HSE06 run on K8MnGa7O16(OH)4 (space group No. 1) finished: calculated least direct gap = 1.67 eV, calculated band gap with spin-orbit coupling = 1.65 eV
HSE06 run on Na15Sn4IO18F2 (space group P2) finished: calculated least direct gap = 1.95 eV, calculated band gap with spin-orbit coupling = 1.95 eV
r2SCAN+U run on BaNi2Cl6 (space group No. 162) finished: calculated least direct gap = 3.72 eV
r2SCAN+rVV10 run on AuSb2O6 (space group C2/m) finished: calculated least direct gap = 0.88 eV
HSE06 run on CaBi2O6 (space group P-31m) finished: calculated least direct gap = 2.82 eV
r2SCAN run on Na2MgMn2P2F2 (space group Cmce) finished: calculated least direct gap = 0.84 eV
HSE06 run on GaVO3 (space group No. 194) finished: calculated least direct gap = 2.89 eV, density = 5.42 g/cm³
HSE06 run on FeGa2Ru3O12 (space group No. 35) finished: calculated least direct gap = 0.88 eV, density = 6.36 g/cm³, energy above competing phases = 106 meV/atom
r2SCAN run on Ba2NiRuTe6 (space group No. 14) finished: calculated least direct gap = 0.29 eV
r2SCANh run on Fr2AgInF6 (space group Fm-3m) finished: calculated least direct gap = 3.77 eV, density = 6.84 g/cm³, energy above competing phases = -36 meV/atom
r2SCAN run on LiMgHfNbO6 (space group No. 146) finished: calculated least direct gap = 4.68 eV
HSE06 run on Bi2Mn2O7 (space group No. 227) finished: calculated least direct gap = 2.05 eV